DFT results

With mBEEF, we obtain for Ba3 O7 Sn2 (Cmmm) ((100) plane strained biaxially by -1.6%) a calculated smallest valence-to-conduction band gap at the same k-point of 2.753 eV.

With DFT-r2SCAN, we obtain for Ga3 In1 P3 Sb1 (P3m1) an enthalpy of formation of -0.33 eV atom⁻¹.

With rev-vdW-DF2, we obtain for Ga4 Se3 Te1 (P6₃mc) (under uniaxial strain of +1.5% in the [1-100] direction, other dimensions fixed) (remark: doubtful: the gap is so narrow that the bands may be inverted) a directionally averaged hole effective mass (harmonic mean) of 0.107 mₑ.

Calculations on B2 Fe1 (P6/mmm) with vdW-DF2 (remark: doubtful: it relaxed to a cell whose proportions differ from the given one's by over 8%) yield a calculated band-gap energy of 0.00 eV.

Calculations on Ag12 In3 Ni1 (P4/mmm) with DFT-PBEsol yield a V/N of 17.0 Å³/atom.

Calculations on SrIrNi (Imma) (+0.8% uniaxial strain along [100]) with DFT-PBEsol yield a near-Fermi-level density of states (DOS, window half-width ≈ 0.2 eV) of 0.735 states/eV per atom, a strain energy per atom of 0.675 meV atom⁻¹ and an applied uniaxial stress (σ > 0 for tension) of 1.201 GPa.

With TPSS, we obtain for Co1 Ir1 Si1 (P4/nmm) (remark: doubtful: it includes the strain energy of another functional's geometry) an enthalpy of formation of -0.44 eV atom⁻¹.

Calculations on Pd5Sn2 (P4/mmm) with MACE-MPA-0 (machine-learned potential) (remark: without LO-TO splitting) yield a top zone-centre optical mode of 188 1/cm.

With SCAN+rVV10, we obtain for Cl3 K1 Ni1 (Pm-3m) (remark: not the ground state; doubtful) an enthalpy of formation of -1.40 eV atom⁻¹.

With DFT-r2SCAN, we obtain for SrCu2Se4 (I41/a) (remark: doubtful: two programs disagree under PBEsol) a lattice parameter along the a axis of 7.753 Å.

With DFT-PBEsol, we obtain for Ge2 Pt2 Ru5 Si2 (P3m1) an enthalpy of formation of -0.22 eV atom⁻¹.

Calculations on C1 Se2 (Pbcn) with HSE06+BSE yield a ground-state direct-exciton binding energy of 1.965 eV.

With DFT-r2SCAN, we obtain for B2 Sc1 W1 (Amm2) (cell parameters taken from TiWB₂) a mean nearest-neighbour (NN) spacing of 2.071 Å and a mean Sc-site bond distance (CN = 7) of 2.376 Å.

With DFT-r2SCAN, we obtain for K2CdSiTe4 (I-42m) a V/N of 33.7 Å³/atom.

Calculations on AlRhCu2Ni2 (Imm2) with DFT-r2SCAN yield an enthalpy of formation of -0.10 eV atom⁻¹.

Calculations on O2 Si1 V1 (R-3m) with DFT-r2SCAN yield an enthalpy of formation of -1.82 eV atom⁻¹.

Calculations on Nb2MoRu (P4/mmm) with MACE-MPA-0 (machine-learned potential) yield a lowest zone-center optical phonon frequency (negative if imaginary) of 128.5 1/cm.

With SevenNet-0 (machine-learned potential), we obtain for In2 Se1 (Pnnm) (8 GPa) a V/N of 23.6 Å³/atom.

With N12, we obtain for As3 La4 P1 Pd2 Pt2 (C2) a calculated band-gap energy of 0.00 eV.

Calculations on Cr5 Ir1 (P4/mmm) ((100) plane strained biaxially by -3%) with PET-OMat-S (machine-learned potential) yield a V/N of 11.7 Å³/atom.

Calculations on Al2 Ge1 Mn1 (P6₃/mmc) with DFT-PBEsol yield a near-Fermi-level density of states (DOS, window half-width ≈ 0.2 eV) of 0.456 states/eV per atom.

Calculations on Au1 Ta1 (P4/mmm) with r2SCAN+SOC yield a near-Fermi-level density of states (DOS, window half-width ≈ 0.2 eV) of 0.619 states/eV per atom.

Calculations on Cl4 F2 K2 S1 (I4/mmm) (cell parameters taken from K₂SeF₂Cl₄) with WC yield a me* of 0.97 mₑ.

With DFT-HSE06, we obtain for Np3 Te4 (I-43d) a highest spin magnetic moment among all atomic sites of 3.930 μ_B.